Formula; Symmetry; System; Method; Remark; Result
Ir; Fm-3m; step along [001] on the (110) surface, unreconstructed, one layer high, from the vicinal (320) surface with terraces 6.8 Å wide, for the Ir atom with 7 neighbours within 3.25 Å; PBEsol; -; "outward displacement from the bulk site (normal to the vicinal surface) -0.15 Å; mean change in its bond lengths from the bulk -2.8 %; centre of its occupied d states (relative to the Fermi level) -3.02 eV"
amorphous oxide of In and Ga in the atomic ratio 1:2; -; "Ga atom (bonded to 4 O; 3.52 Å from the defect) at an O vacancy holding two H (charge +2; as one H on metal and a hydroxyl; the missing O was bonded to 2 Ga; nearest metals Ga at 1.8 Å, Ga at 2.0 Å, Ga at 2.7 Å, In at 3.3 Å and In at 3.5 Å)"; r²SCAN; "such values missed their lab check; a learned potential made the glass"; "quadrupole coupling C_Q of ⁷¹Ga 19.1 MHz; field-gradient asymmetry η 0.48"
single I atom on CoSi(100) terminated by both Co and Si, bearing 1.9 C5H5 per nm²; -; slab area 1.56 × 10⁻¹⁴ cm² per cell; optB88-vdW//rev-vdW-DF2; "the same calculation in rev-vdW-DF2 missed its lab check on clean surfaces; the clean surface's cell may differ in width"; change in adsorption energy from the clean surface (positive if weaker) -0.13 eV
gallium nitride; -; phosphorus–cadmium complex (P_N–Cd_Ga), charge 0, spin 1/2, about Cs symmetry, nucleus: Ga with 4 N at 1.92 to 1.96 Å, 5.04 Å from the atom with the most spin, mean of 2 alike; PBEsol on HSE06 geometries; "rough, as it's sensitive to the k-mesh; the isotropic part lacks core polarization"; "isotropic ⁶⁹Ga hyperfine coupling a -5.75 MHz; axial ⁶⁹Ga hyperfine coupling b (A∥ = a + 2b) 2.35 MHz"
h-BN; P63/mmc; Al on B's site next to N on B's site, at the measured lattice, charge -1, spin 1/2, about C1 symmetry, nucleus: N with 2 B at 1.41 to 1.42 Å and 1 Al at 1.80 Å, 3.6 Å from the atom with the most spin; DD-PBE0 on HSE06 geometries; "this charge is never the stable one; a lower, rearranged state exists"; "isotropic ¹⁴N hyperfine coupling a 3.76 MHz; axial ¹⁴N hyperfine coupling b (A∥ = a + 2b) 0.53 MHz; quadrupole coupling eQVzz/h of ¹⁴N -1.77 MHz; net spin on the atom (in its Voronoi cell) 0.009 electrons"
cluster of 3 ruthenium atoms on a (0001)-oriented 4H-SiC substrate passivated with one H per uppermost Si atom; -; lowest-energy configuration found, surface reaction allowed; r2SCAN+rVV10; "this method missed its lab check; it reacts with the surface, and a lower structure may well be missing"; binding energy per atom against isolated adatoms (positive if bound) 0.65 eV
amorphous Ga-Zn oxide (Ga:Zn = 2:1); -; O atom (neighbours Ga at 1.81 Å (which has 4 O), Zn at 1.93 Å (4 O), Zn at 2.01 Å (4 O)), defect-free, quenched sample 4, 1 eV broadening, energy scale calibrated to ZnO's measured peak; r2SCAN with a full core hole; "such values missed their lab check; a learned potential made the glass"; "onset of the O K-edge absorption (where the cross-section reaches 0.25 Mb) 532.11 eV; centroid of the O K-edge absorption (over 528 to 548 eV) 538.50 eV; peak energy of the O K-edge absorption (1st of 2 peaks) 533.7 eV; peak energy of the O K-edge absorption (2nd of 2 peaks) 537.7 eV"
adlayer of NH on Al/Cu-terminated θ-CuAl2(101); -; slab area 1.41 × 10⁻¹⁴ cm² per cell; r2SCAN+rVV10//rev-vdW-DF2; "not checked against measurements; lies above a mixture of thinner and denser layers in rev-vdW-DF2"; mean formation energy per adsorbate (2.1 per nm², against NH3(g) and H2(g)) -0.89 eV
elementary step *CH3CH(CH3)O → *CH3C(CH3)O + *H on the Si/Ti-terminated (131) facet of TiSi2 (C54 structure, a < b < c); -; -; optB88-vdW//rev-vdW-DF2; the same calculation in rev-vdW-DF2 missed its lab check; activation barrier from the adsorbed reactant 1.14 eV
zinc-blende GeSi; F-43m; Fe on Si's site, ordered model, charge -2, 4 unpaired electrons; HSE06; its small supercell probably lowers the symmetry; "distance from Fe to Ge (the 4 nearest Ge) 2.40 Å; stretching force constant between Fe and Ge (the 4 nearest Ge) 7.3 eV/Å²"
beta-Ga2O3; C2/m; C on O's site next to Cl on O's site, charge 0, spin 1/2, on the O site with 3 Ga at a mean 1.91 Å and the O site with 4 Ga at a mean 2.01 Å, about Cs symmetry, nucleus: Ga with 5 O at 1.91 to 2.09 Å and 1 C at 2.19 Å, 2.19 Å from the atom with the most spin; PBEsol on HSE06 geometries; this charge is never the stable one; "quadrupole coupling eQVzz/h of ⁶⁹Ga 11.0 MHz; net spin on the atom (in its Voronoi cell) 0.081 electrons"
Zr diffusion along the Σ7 (21-30)[0001] symmetric tilt grain boundary in hcp Ru; -; -; PBEsol; "the same calculation in r2SCAN missed its lab check; may depend on the cell's width"; "activation energy in the easiest direction minus the bulk's -0.90 eV; activation energy in the easiest direction minus the bulk's, plus the segregation energy -3.13 eV"